Computed values

According to HSE06 on r²SCAN+rVV10 geometries, Pca21-phase Hf0.5Zr0.5O2 with aluminum on 6.25% of its cation sites, 1.56% of its O sites vacant to compensate and a further 1.56% vacant without compensation (stress-free, one quasi-random Hf15Zr15Al2O62 cell, uniform polarization reversal through the tetragonal structure) (remark: the tetragonal structure is distorted) has a calculated energy band gap (at the transition state) of 2.07 eV.

According to HSE06 on r²SCAN+rVV10 geometries, polar Pca2₁ HfO2 containing Ba on 3.12% of cation sites together with compensating O-site vacancies on 1.56% of O sites ((001) film at +3% biaxial strain, one quasi-random Hf31BaO63 cell, lowest unconstrained path found for polarization reversal in 32 formula units) has a calculated energy band gap (at the transition state) of 5.23 eV.

At the HSE06 on r²SCAN+rVV10 geometries level, baddeleyite-type (P21/c) ZrO2 with 12.5% Mo substitution and 6.25% charge-compensating vacancies, both as a share of cation sites (stress-free, one quasi-random Zr26Mo4O64 cell) (remark: not checked against measurements) shows a calculated energy band gap (counting any defect levels) of 3.13 eV.

According to r²SCAN, monoclinic (P21/c) HfO2 with uncompensated vacancies on 1.56% of the O sites (clamped to the polar phase's (001) plane at -2% biaxial strain, in its own lowest orientation, Hf32O63 cell) (remark: not checked against measurements) has a calculated energy band gap (counting any defect levels) of 1.96 eV.

According to LDA, wurtzite AlN with 20.8% B on the cation sublattice (stress-free, one quasi-random Al38B10N48 cell) (remark: the same calculation in HSE06 missed its lab check) has a calculated energy band gap (counting any defect levels) of 4.47 eV.

At the HSE06 on r²SCAN+rVV10 geometries level, wurtzite GaN with Ca on 4.17% of the cation sites and Zr on 4.17% of the cation sites (stress-free, one quasi-random Ga44Ca2Zr2N48 cell, uniform polarization reversal through the layered hexagonal structure) shows a calculated energy band gap (at the transition state) of 2.61 eV.

At the HSE06 on r²SCAN+rVV10 geometries level, polar Pca2₁ Hf0.5Zr0.5O2 containing La on 6.25% of cation sites together with compensating O-site vacancies on 1.56% of O sites (stress-free, one quasi-random Hf15Zr15La2O63 cell, uniform polarization reversal with oxygen crossing the cation planes, through Pbcm) shows a calculated energy band gap (at the transition state) of 5.05 eV.

At the HSE06 on r²SCAN+rVV10 geometries level, perovskite SrTiO3 with 3 Sr replaced by Ba in a supercell of 4 formula units (lowest arrangement found, (001) film at +2% biaxial strain, space group Pmm2) (remark: not checked against measurements; for one orientation of the dopants) shows a calculated energy band gap of 3.79 eV.

At the HSE06 on r²SCAN+rVV10 geometries level, the 180° domain wall on (31-40) in wurtzite AlN (an IDB* with a kink every 3½ cells, whose step moves those kinks, at -3% biaxial strain across the polar axis) (remark: not checked against measurements; small changes of the gap are unreliable) shows a calculated energy band gap (of a single domain, on the supercell's k-mesh) of 6.07 eV, a calculated energy band gap (with the walls, on the supercell's k-mesh) of 6.08 eV, a valence band maximum relative to that of a single domain of -0.03 eV and a change in conduction band minimum from the single-domain value of -0.02 eV.

At the G0W0@r²SCAN on r²SCAN+rVV10 geometries level, polar orthorhombic (Pca21) HfO2 ((001) film at -2% biaxial strain) (remark: not checked against measurements) shows a calculated energy band gap of 6.52 eV.

At the LDA level, a 5-layer stack of BN in Ab Ca Bc Ca Ac stacking (sites lettered from the bottom, anions in capitals) (remark: not checked against measurements) shows a calculated energy band gap of 4.05 eV.

At the r²SCAN+rVV10 level, La-substituted GaN in the layered hexagonal phase, kept flat, with La at 16.7% cation-site occupancy (stress-free, one quasi-random Ga40La8N48 cell) (remark: the same calculation in HSE06 missed its lab check) shows a calculated energy band gap (counting any defect levels) of 1.49 eV.